DFT results

Compound & Symmetry & System & Method & Isotropic ¹³C hyperfine coupling a [MHz] & Axial ¹³C hyperfine coupling b (A∥ = a + 2b) [MHz] & Net spin on the atom (in its Voronoi cell) [electrons] & Net s spin on the atom (in its PAW sphere) [electrons] & Net p spin on the atom (in its PAW sphere) [electrons] \\
\hline
cubic C & Fd-3m, cubic & (Ge_{C}–Mg_{C}) defect complex, charge -1, spin 1/2, about Cs symmetry, nucleus: C with 3 C at 1.45 to 1.53 Å and 1 Mg at 1.84 Å, 2.25 Å from the atom with the most spin & HSE & 131 & 39.6 & 0.316 & 0.024 & 0.212 \\